{"compound": "K4Nb20WO55", "space_group": "P4/m", "method": "r2SCAN meta-GGA", "energy of formation [eV/atom]": -2.78}
{"compound": "Rb5AgPu6Cl36", "space_group": "R3", "method": "r²SCAN+U", "remark": "the magnetic order is undecided", "largest atomic moment [μB]": 3.31, "magnetisation [T]": 0.04, "lead of parallel spins over the best other order [meV per magnetic atom]": -1}
{"compound": "Cu2NS4", "space_group": "P2/m", "system": "(001) surface", "method": "r²SCAN+rVV10", "surface energy [J/m2]": 0.04}
{"compound": "Nb3N", "space_group": "Pnma", "method": "r2SCAN meta-GGA", "energy of formation [eV/atom]": -0.71}
{"compound": "Ba4SrH4(CN2)3", "space_group": "P4/mbm", "method": "HSEsol", "volume [Å³/atom]": 16.6}
{"compound": "Ti2CoAl3", "space_group": "P4/mmm", "method": "r2SCAN meta-GGA", "shear modulus [GPa]": 88, "Young's modulus [GPa]": 217}
{"compound": "KYZrO4", "space_group": "Pmc21", "method": "r2SCAN meta-GGA", "shear modulus [GPa]": 64, "Young's modulus [GPa]": 162}
{"compound": "TlHf2GeTe2", "space_group": "P63/mmc", "method": "r²SCAN+rVV10", "net moment [μB/atom]": 0.00}
{"compound": "CaZnGeO4", "space_group": "Pnma", "method": "r2SCAN meta-GGA", "volume [Å³/atom]": 12.9}
{"compound": "HfWC", "space_group": "P3m1", "method": "r2SCAN meta-GGA", "bulk modulus [GPa]": 248}
{"compound": "NaSr2Ti3ON5", "space_group": "P4/nmm", "method": "HSE06 hybrid DFT", "computed least direct gap [eV]": 1.77}
{"compound": "BaCu4Si", "space_group": "P-6m2", "method": "r2SCAN meta-GGA", "bulk modulus [GPa]": 86}
{"compound": "MoAlSi", "space_group": "C2", "method": "r2SCAN meta-GGA", "energy of formation [eV/atom]": -0.38}
{"compound": "ordered Cd0.5Zn0.5O", "space_group": "Pna21", "method": "HSE06 hybrid DFT", "energy of formation [eV/atom]": -1.27}
{"compound": "Ca3AuV12O32", "space_group": "P1", "method": "HSE06 hybrid DFT", "remark": "the magnetic order is undecided", "largest atomic moment [μB]": 0.76, "magnetisation [T]": 0.05, "lead of parallel spins over the best other order [meV per magnetic atom]": 0.0}
{"compound": "HoNi2B2", "space_group": "C2/c", "method": "r2SCAN meta-GGA", "remark": "4f moments left out", "net moment [μB/atom]": 0.00}
{"compound": "Lu2Zn4ThO4S5", "space_group": "I-4m2", "method": "r2SCAN meta-GGA", "computed least direct gap [eV]": 3.00}
{"compound": "NaGeB3", "space_group": "Cmcm", "method": "r²SCAN+rVV10", "computed band gap [eV]": 0.71}
{"compound": "Co3Ni2Ga4Ge2", "space_group": "Immm", "method": "r2SCAN meta-GGA", "Young's modulus [GPa]": 168}
{"compound": "monoclinic CaSi2O5", "method": "DD-RSH-CAM", "computed band gap by DD-RSH-CAM [eV]": 9.04}
{"compound": "TiSi2 (105)", "space_group": "I41/amd", "method": "r2SCAN meta-GGA", "work function [eV]": 4.62, "lab value": "TiSi2 (Fddd): work function = 4 eV"}
{"compound": "KSnPS4", "space_group": "P21", "method": "r2SCAN meta-GGA", "density [g/cm³]": 2.87, "energy above competing phases [meV/atom]": -3, "cohesive energy [eV/atom]": 3.50, "lab value": "KSnPS4 (phase not stated): density = 3.011 g/cm³ (single crystal, 100 K, calculated from X-ray cell)"}
{"compound": "V2B5", "space_group": "P6/mmm", "method": "r2SCAN meta-GGA", "net moment [μB/atom]": 0.00}
{"compound": "Ti2W3SbAs9 (001)", "space_group": "C2/m", "method": "BEEF-vdW, on RPBE's structures", "adsorption energy of H by BEEF-vdW [eV]": -0.12, "adsorption energy of CO by BEEF-vdW [eV]": -1.19, "adsorption energy of H less that of CO by BEEF-vdW [eV]": 1.07}
{"compound": "Ba2NiPtO6", "space_group": "P21/m", "method": "r²SCAN+U", "mean surface energy of the equilibrium shape [J/m²]": 0.78, "share of the equilibrium shape on its main form of face [%]": 48, "flatness of the equilibrium shape": 1.01, "elongation of the equilibrium shape": 2.79, "sphericity of the equilibrium shape": 0.81, "formation energy of a 5 nm particle [eV per atom]": -1.741}
{"compound": "Ba6Mn5V2O3(PO4)(P2O7)5", "space_group": "P1", "method": "r²SCAN+U", "energy of formation [eV/atom]": -2.78}
{"compound": "Zn3BeTe4", "space_group": "R3m", "method": "r²SCAN+rVV10", "volume [Å³/atom]": 26.7}
{"compound": "AgTaTeO6", "space_group": "P2/c", "method": "r2SCAN meta-GGA", "net moment [μB/atom]": 0.00}
{"compound": "LiCaLu31O46", "space_group": "P1", "method": "HSE06 hybrid DFT", "computed band gap [eV]": 2.10}
{"compound": "PbGa3Te3I2", "space_group": "P3m1", "system": "interstitial hydrogen", "method": "r²SCAN+rVV10, against HSE06's band edges", "defect's donor level, below the conduction-band bottom [eV]": 0.73, "defect's acceptor level, above the valence-band top [eV]": 0.33, "defect's deepest level, from the nearer band edge [eV]": 0.33, "formation energy of interstitial H⁺ at the valence-band top [eV]": 1.26}
{"compound": "Be27PoS26", "space_group": "F-43m", "method": "r2SCAN meta-GGA", "net moment [μB/atom]": 0.00}
{"compound": "Sn2GeS3", "space_group": "Pmn21", "method": "r²SCAN+rVV10", "computed band gap [eV]": 1.02}